compound	symmetry	functional	result
CsKVBr6	Cm	r²SCAN+U+rVV10	Vzz(Cs) 3.59 ×10²¹ V/m²; asymmetry parameter of the electric field gradient at Cs 0.66; absolute value of the nuclear quadrupole coupling constant of cesium 0.298 MHz; frequency of the uppermost Cs NQR line 0.061 MHz; Vzz(K) 0.33 ×10²¹ V/m²; asymmetry parameter of the electric field gradient at K 0.88
CaCuS2SeY	#63	DFT-r2SCAN	Vzz(S) 3.87 ×10²¹ V/m²; asymmetry parameter of the electric field gradient at S 0.14; absolute value of the nuclear quadrupole coupling constant of sulfur 6.50 MHz; frequency of the uppermost S NQR line 3.26 MHz
Br6FLi4Mo	#216	r²SCAN+U+rVV10	Vzz(Li) -0.099 ×10²¹ V/m²; asymmetry parameter of the electric field gradient at Li 0.00; absolute value of the nuclear quadrupole coupling constant of lithium 0.096 MHz; frequency of the uppermost Li NQR line 0.048 MHz; Vzz(Mo) 0.00 ×10²¹ V/m²; Vzz(Br) 22.4 ×10²¹ V/m²
Al3CoNi2	#123	DFT-r2SCAN	Vzz(Co) 0.84 ×10²¹ V/m²; asymmetry parameter of the electric field gradient at Co 0.00; absolute value of the nuclear quadrupole coupling constant of cobalt 8.56 MHz; frequency of the uppermost Co NQR line 1.84 MHz; Vzz(Ni) 0.23 ×10²¹ V/m²; asymmetry parameter of the electric field gradient at Ni 0.00
CaPtSb	#62	DFT-r2SCAN	Vzz(Ca) 0.32 ×10²¹ V/m²; asymmetry parameter of the electric field gradient at Ca 0.29; absolute value of the nuclear quadrupole coupling constant of calcium 0.317 MHz; frequency of the uppermost Ca NQR line 0.067 MHz; Vzz(Sb) 10.5 ×10²¹ V/m²; asymmetry parameter of the electric field gradient at Sb 0.11
N2Sb3Sr2Y4	#139	r²SCAN+rVV10	Vzz(Sr) -5.67 ×10²¹ V/m²; asymmetry parameter of the electric field gradient at Sr 0.00; absolute value of the nuclear quadrupole coupling constant of strontium 41.8 MHz; frequency of the uppermost Sr NQR line 6.97 MHz; Vzz(Y) -19.4 ×10²¹ V/m²; asymmetry parameter of the electric field gradient at Y 0.03
NdPdSb	#194	DFT-r2SCAN	Vzz(Pd) 11.3 ×10²¹ V/m²; asymmetry parameter of the electric field gradient at Pd 0.00; absolute value of the nuclear quadrupole coupling constant of palladium 180 MHz; frequency of the uppermost Pd NQR line 53.9 MHz; Vzz(Sb) -7.71 ×10²¹ V/m²; asymmetry parameter of the electric field gradient at Sb 0.00
AgZnAl2	C2/m	DFT-r2SCAN	Vzz(Ag) -5.07 ×10²¹ V/m²; asymmetry parameter of the electric field gradient at Ag 0.14; Vzz(Zn) -3.71 ×10²¹ V/m²; asymmetry parameter of the electric field gradient at Zn 0.14; absolute value of the nuclear quadrupole coupling constant of zinc 10.9 MHz; frequency of the uppermost Zn NQR line 3.27 MHz
Ca2Cu	#12	DFT-r2SCAN	Vzz(Cu) 3.22 ×10²¹ V/m²; asymmetry parameter of the electric field gradient at Cu 0.63; absolute value of the nuclear quadrupole coupling constant of copper 17.1 MHz; frequency of the uppermost Cu NQR line 9.11 MHz
Ca2O6RhY	#14	DFT-r2SCAN	Vzz(Ca) -2.50 ×10²¹ V/m²; asymmetry parameter of the electric field gradient at Ca 0.56; absolute value of the nuclear quadrupole coupling constant of calcium 2.46 MHz; frequency of the uppermost Ca NQR line 0.511 MHz; Vzz(Y) 2.35 ×10²¹ V/m²; asymmetry parameter of the electric field gradient at Y 0.75
Cd2CoF8Sr	#10	r²SCAN+U	Vzz(Sr) -0.75 ×10²¹ V/m²; asymmetry parameter of the electric field gradient at Sr 0.56; absolute value of the nuclear quadrupole coupling constant of strontium 5.50 MHz; frequency of the uppermost Sr NQR line 0.894 MHz; Vzz(Cd) 2.05 ×10²¹ V/m²; asymmetry parameter of the electric field gradient at Cd 0.35
AgCeF6Tl	#163	DFT-r2SCAN	Vzz(Tl) 0.75 ×10²¹ V/m²; asymmetry parameter of the electric field gradient at Tl 0.00; Vzz(Ag) 2.97 ×10²¹ V/m²; asymmetry parameter of the electric field gradient at Ag 0.00; Vzz(Ce) 8.06 ×10²¹ V/m²; asymmetry parameter of the electric field gradient at Ce 0.00
Hf2Ni2P4Pd2Ti	#6	DFT-r2SCAN	Vzz(Ti) -2.31 ×10²¹ V/m²; asymmetry parameter of the electric field gradient at Ti 0.31; absolute value of the nuclear quadrupole coupling constant of titanium 13.8 MHz; frequency of the uppermost Ti NQR line 2.92 MHz
La2Sc2As2O	I4/mmm	DFT-r2SCAN	Vzz(La) 4.51 ×10²¹ V/m²; asymmetry parameter of the electric field gradient at La 0.00; absolute value of the nuclear quadrupole coupling constant of lanthanum 22.5 MHz; frequency of the uppermost La NQR line 4.81 MHz; Vzz(Sc) -4.11 ×10²¹ V/m²; asymmetry parameter of the electric field gradient at Sc 0.20
CoGd7I12	#1	r²SCAN+rVV10	Vzz(Co) 8.54 ×10²¹ V/m²; asymmetry parameter of the electric field gradient at Co 0.48; absolute value of the nuclear quadrupole coupling constant of cobalt 86.7 MHz; frequency of the uppermost Co NQR line 18.1 MHz
Pd9Sc2Ta	#123	DFT-r2SCAN	Vzz(Sc) 0.27 ×10²¹ V/m²; asymmetry parameter of the electric field gradient at Sc 0.00; absolute value of the nuclear quadrupole coupling constant of scandium 1.42 MHz; frequency of the uppermost Sc NQR line 0.303 MHz; Vzz(Ta) -4.09 ×10²¹ V/m²; asymmetry parameter of the electric field gradient at Ta 0.00